Computed values

Crystal	Symmetry	Case	Theory	Remark	Result
tetragonal Cd2Hg	#139	(001) surface plane, film thickness 8.7 Å	DFT-r2SCAN	-	mean nearest-neighbour distance 2.885 angstrom; z_max − z_min of the slab's atomic positions 6.697 angstrom; smallest interatomic separation 2.878 angstrom
trigonal ordered Ga0.5Al0.5Se0.5S0.5	#164	-	rVV10	-	theoretical max. energy gap near EF 1.166 eV; theoretical energy gap between occupied and unoccupied states 1.166 eV
MnHgTe2	R-3m	(11-20) surface, 5.7 Å film	DFT-HSE06	-	net magnetization 0.86 μB per atom
orthorhombic Sn5Ag	#65	(100) surface plane, film thickness 5.0 Å	DFT-r2SCAN	-	γ_surf 0.20 J m⁻²
MnFeS3	P21/m	(100) surface, 11.1 Å film	DFT-PBEsol	-	mean nearest-neighbour distance 2.201 angstrom; z_max − z_min of the slab's atomic positions 10.37 angstrom; smallest interatomic separation 2.075 angstrom
A15 IrTi3	-	-	r2SCAN+SOC	-	electronic DOS in a window of about ±0.4 eV centered on the Fermi energy 1.222 states/eV per atom
orthorhombic ordered Hf0.125Ti0.875N	#65	V_Ti⁰ (site 3 of 4), supercell size: 32 atoms, reference: pure elements	r2SCAN+SOC	-	formation energy E_f 2.90 eV
monoclinic PbC2N2S2	#15	V_C⁰, supercell size: 28 atoms, reference: pure elements	DFT-PBEsol	-	formation energy E_f 1.64 eV
monoclinic ordered NbMo0.5W0.5Se4	#6	-	GFN1-xTB (tight binding)	doubtful: it relaxed to a cell whose proportions differ from the given one's by over 8%	electronic DOS in a window of about ±0.4 eV centered on the Fermi energy 0.599 states/eV per atom
tetragonal Ga3Ni4Y2Si	#115	-	r2SCAN+rVV10	-	electronic DOS in a window of about ±0.4 eV centered on the Fermi energy 0.586 states/eV per atom
orthorhombic In4PtSr	#63	-	DFT-r2SCAN	-	electronic DOS in a window of about ±0.4 eV centered on the Fermi energy 0.355 states/eV per atom
tetragonal FeMn3Ti4	#123	-	PBEsol+DMFT	-	highest long-lived on-site d-electron moment in the paramagnetic (PM) phase 0.824 μB; largest instantaneous d-shell magnetic moment 2.151 μB
rhombohedral AgAuPdLa	#160	V_Au⁰, 32-atom host supercell	DFT-PBEsol	-	electronic DOS in a window of about ±0.4 eV centered on the Fermi energy 0.447 states/eV per atom
tetragonal CaSr2	#139	(110) surface plane, film thickness 14.5 Å	BEEF-vdW	-	electronic DOS in a window of about ±0.2 eV centered on the Fermi energy 1.363 states/eV per atom
Hf2Co3Ge	P63/mmc	-	MACE-MPA-0 (machine-learned potential)	-	Hill-averaged shear modulus GH 72.68 GPa; polycrystalline Young's modulus (Hill) 191.9 GPa; C11 297.9 GPa; C12 115.1 GPa; C13 118.3 GPa; C33 303.0 GPa
monoclinic WNb3SeTe7	#8	V_Te⁰ (site 3 of 7), supercell size: 36 atoms, reference: pure elements	TM	doubtful: it includes the strain energy of another functional's geometry	formation energy E_f 2.92 eV
tetragonal Th2NSbO	#119	(100) surface plane, film thickness 12.0 Å	DFT-r2SCAN	doubtful: it includes the strain energy of another functional's geometry	γ_surf 1.49 J m⁻²
AuBiOSe	P21	As substituting for Se (site 1 of 2), 1 in 8	SCAN+rVV10	doubtful: it includes the strain energy of another functional's geometry	substitutional energy 1.14 eV
CsLiMnTe2	I-4m2	neutral Mn interstitial, 45-atom cell, from the pure elements	PET-OMat-S (machine-learned potential)	not the ground state	formation energy E_f 2.06 eV
orthorhombic GaInBa2O5	#46	Al_Ga, 1/4 substitution	DFT-PBEsol	-	a-axis lattice constant 15.38 angstrom; unit-cell parameter b 6.112 angstrom; unit cell dimension c 5.897 angstrom; avg. dopant–NN distance (4 neighbors) 1.773 angstrom; relative change in volume per atom -0.783 %
orthorhombic AlSc5N6	#47	V_Sc⁰ (site 3 of 3), 48-atom host supercell	DFT-r2SCAN	doubtful: the moment doesn't fit the electron count, so bands are partly filled on this k-mesh	theoretical max. energy gap near EF 0.785 eV; theoretical energy gap between occupied and unoccupied states 0.000 eV
tetragonal ordered Ti2Ge0.5Si0.5	#124	V_Ge⁰, 24-atom host supercell	DFT-PBEsol	-	electronic DOS in a window of about ±0.4 eV centered on the Fermi energy 0.795 states/eV per atom
YAgW2O8	C2/m	neutral W vacancy (6-fold site), 24-atom cell	DFT-r2SCAN	-	net spin magnetisation per cell 2 μB; largest atomic spin magnetic moment 0.620 μB
orthorhombic ordered ZnSe0.75Te0.25	#38	-	DFT-HSE06	-	theoretical max. energy gap near EF 1.726 eV; theoretical energy gap between occupied and unoccupied states 1.726 eV